When Ru(CH3C(O)CHC(CH2)O) adsorbed on Ru(10-11) is calculated with rev-vdW-DF2, the sum of net atomic Bader charges over the adsorbate is -0.75 e, the work function change upon adsorption at one adsorbate per 0.93 nm² is -0.44 eV and the highest unscaled harmonic adsorbate frequency ω_max is 3050 cm-1.
When the initial uptake of bis(ethylcyclopentadienyl)ruthenium after the inhibitor iodoethane (100 Pa; a layer with a one-molecule gap in each cell wherever it stays) on clean Ru(0001) vs. a-Si₃N₄, σ(NH₂) = 4.3 nm⁻², σ(NH) = 4.3 nm⁻² (precursor gas at 10 Pa) is calculated with transition-state theory on rev-vdW-DF2//r2SCAN+rVV10 (no better than guessing on published processes) (remark: this method missed its lab check on sticking probabilities; first steps on ideal surfaces, not a film's selectivity; one patch of a glass that a learned potential made; the slab has a lower form; this approach missed its lab check on selectivity; uptake on Ru(0001) may be too high; uptake on Si3N4 is rough), the log10 of the ratio of the uptake rate on Ru(0001) to that on Si₃N₄ at 150 °C is 24.3, the log10 of the ratio of the uptake rate on Ru(0001) to that on Si₃N₄ at 250 °C is 20.7 and the log10 of the ratio of the uptake rate on Ru(0001) to that on Si₃N₄ at 350 °C is 18.2.
We ran PBEsol on rescaled r2SCAN geometries on a free-standing 0.84 nm thick (110) film of RuAl (space group Pm-3m) (4 atomic layers) (remark: functionals differ widely on its moments) and found that its maximum magnetic moment per atomic site is 0.00 μB.
We ran r2SCAN+rVV10 on wurtzite GaN with 33.3% La on the cation sublattice ((0001) film, +1% biaxial strain, one Ga₃₂La₁₆N₄₈ SQS, single-domain) (remark: this method missed its lab check) and found that its piezoelectric charge constant d33,f of a clamped film, perpendicular to the film plane is 6.24 pm/V.
We ran harmonic transition-state theory on RPBE//rev-vdW-DF2 on the dissociation of adsorbed Al(C₂H₅)₃ into adsorbed Al(C₂H₅)₂ and C₂H₅ on Al-terminated Al₃Ti(110) with 6.4 preadsorbed I atoms per nm² (slab cell with a surface area of 1.4 nm²) (remark: the barrier may be too high, as the path starts above the reactants' lowest state; may be too fast, as any rise to the separated fragments isn't counted) and found that its log10 of the unblocked reaction probability per gas-surface encounter at 300 °C (no blocking by the layer) is -40.6.
We ran rev-vdW-DF2//r2SCAN+rVV10 on the etch step *Hf + *OH + HF(g) + H2O(g) → *Hf-F + H2O(g) + H2O(g) (HF turning OH into H2O, with H2O as the proton's relay) on aminated monoclinic HfO₂ (001), bearing 3.8 bridging NH₂ per nm² and 3.8 bridging OH per nm² (1.06 nm² slab cell) (remark: not checked against measurements; other bonds change too; the surface is metastable, as it has a lower form) and found that its ΔEr from isolated reactants to desorbed products is -0.28 eV, its ΔE_rxn (separated reactants → adsorbed products, before desorption) is -1.67 eV and its desorption energy (E_des) of both product molecules is 1.39 eV.
When Ru₂Al₃ (space group I4/mmm, no. 139) (no deviation from stoichiometry) is calculated with RPBE + transition-state theory with r2SCAN vibrations (remark: the same calculation in r2SCAN missed its lab check on diffusion in compounds; a lower path may exist; uses lower magnetic states in which it wasn't relaxed), the activation energy for net-transport (non-tracer) diffusion of whole formula units along the c axis at 300 °C is 5.53 eV, the log10 of the mass-transport (not tracer) diffusion coefficient of whole formula units in cm²/s at 100 °C along the c axis is -72.6, the log10 of the mass-transport (not tracer) diffusion coefficient of whole formula units in cm²/s at 300 °C along the c axis is -46.8 and the log10 of the mass-transport (not tracer) diffusion coefficient of whole formula units in cm²/s at 400 °C along the c axis is -39.6.
We ran transition-state theory on RPBE with r2SCAN+rVV10's prefactor on an isolated Cu adatom on Mo(110) whose top layer contains In at a fraction of 1/4 (remark: not checked against measurements; the added element's arrangement is assumed) and found that its rate constant k_hop(25 °C) per path, easiest direction is 160 s⁻¹, its rate constant k_hop(100 °C) per path, easiest direction is 19000 s⁻¹, its rate constant k_hop(250 °C) per path, easiest direction is 4.3e+06 s⁻¹ and its rate constant k_hop(400 °C) per path, easiest direction is 8.8e+07 s⁻¹.